crystal; system; theory; remark; result
CoH(PF3)4 adsorbate on Si-terminated CoSi2(111) bearing 6.1 Co atoms nm⁻²; lateral cell area: 1.49 nm²; rev-vdW-DF2; "this method missed its lab check on clean surfaces; an adsorbed state may be short-lived; it binds differently on the clean surface"; shift in adsorption energy vs. the clean surface (positive if weaker) -0.45 eV
aminated monoclinic HfO2(001), with 3.8 bridging NH2 and 3.8 bridging OH per nm²; "Mo atom (in ClMoO2; bonded to 2 O and Cl, and to N and O of the surface) of the adsorbed product of the step N-H* + MoO2Cl2 → N-MoO2Cl* + HCl, coverage 0.95 per nm²"; HSE06 ΔSCF on r2SCAN+rVV10 geometries; "its lab check passed, but had no case like this; the surface is metastable, as it has a lower form; its calibration, in a metal, may not carry over; the product may have lower forms; less sure, as electrons probably drifted into a level that the hole pulls down; functionals disagree widely; less sure for a transition metal in a compound"; binding energy Eb of the molybdenum 3d5/2 level with respect to the vacuum level of the surface without adsorbates (calibrated to one measured line) 237.26 eV
clean (001)-oriented C54 TiSi2 surface; "surface Si atom (bonded to 2 Si and 2 Ti, and to C of the adsorbate; level with the adsorbate-free surface's top heavy atom; one of 2 alike) beside reacted CF (split into C (on Si and Ti) and F (on Ti)), surface coverage 0.64 nm⁻²"; r2SCAN+rVV10; "the thin slab distorts; the surface is metastable, as it has a lower form; other products may be lower"; "smallest bonded Si–Si distance 2.44 Å; upper end of the Si–Si bond-length range 2.53 Å; distance from Si to its nearest bonded Ti neighbour 2.49 Å; max. Si-Ti bond distance 2.72 Å; d(Si–C_ads) 1.78 Å"
H2_ads + Cl_ads -> HCl_ads + H_ads on Ti5Si3(0001) (mixed Si/Ti-terminated); -; r2SCAN+rVV10//rev-vdW-DF2; "not checked against measurements; run without spin, with rev-vdW-DF2's change with spin added; the program warned about an electronic state"; reaction energy with each species adsorbed separately 1.40 eV
V_Ga near the interface of HfO2 with the (110) face of GaAs; in GaAs, 5.0 Å off interface 2, lower face (110) of GaAs against HfO2, bonded to 4 As; TASK; "one site in one model; the defect moves or rebonds away from this site; the same calculation in HSE06 missed its lab check"; "effective correlation energy U for defect charge q = +2 -0.56 eV; effective correlation energy U for defect charge q = +1 1.41 eV"
clean β-Ga2O3(010) surface; "surface Ga atom (bonded to 5 O, and to F of the adsorbate; 1.6 Å below the adsorbate-free surface's top heavy atom) beside reacted NF3 (split into NO (with O from the slab, with no bond to the surface) and 3 × F (on Ga)), surface coverage 0.73 nm⁻²"; HSE06 ΔSCF on r2SCAN+rVV10 geometries; "its lab check passed, but had no case like this; the surface is metastable, as it has a lower form; its calibration, in a metal, may not carry over; other products may be lower"; binding energy Eb of the gallium 2p3/2 level with respect to the vacuum level of the surface without adsorbates (calibrated to one measured line) 1123.79 eV
Al2O3(0001) (α phase, hydroxylated, terminal OH: 5.1 nm⁻², bridging OH: 5.1 nm⁻²); "surface Al atom (bonded to 4 O, and to O of the adsorbate; 1.6 Å below the adsorbate-free surface's top heavy atom) beside intact adsorbed EtOH, surface coverage 0.73 nm⁻²"; PBEsol ΔSCF on r2SCAN+rVV10 geometries; "its calibration, in a metal, may not carry over; a bond of the surface opens"; binding energy Eb of the aluminum 2p3/2 level with respect to the vacuum level of the surface without adsorbates (calibrated to one measured line) 80.22 eV
AsH3/monolayer WSe2, freestanding; not dissociated, surface concentration 0.66E14 cm-2; RPBE-D3//r2SCAN+rVV10; not checked against measurements; electronic adsorption energy ΔE_ads, exothermic negative -0.25 eV